When CdLi2SiO4 (Pmn21) is calculated with DFT-PBEsol, the G_Hill is 40.15 GPa, the Young's modulus E in the Hill approximation is 104.3 GPa and the max. Γ phonon freq. (computed cell) is 906.5 cm⁻¹.

When the (1 0 0) face of PdCo (Pmmn) (slab thickness = 7.9 Å) is calculated with optB88-vdW, the calculated band gap E_g is 0.00 eV. In experiments on bulk Pd0.5Co0.5 (alloy), the band gap is 0 eV (metallic, no gap).

When corundum-type titanium(III) oxide is calculated with PBE+rVV10L (remark: doubtful), the mean density of states in a window of roughly ±0.4 eV centred on E_F is 0.498 states/eV per atom.

We ran DFT-PBEsol on the (100) surface of TiNiSi2 (Pmn21) (3.8 Å film) and found that its surface energy is 1.69 J/m^2.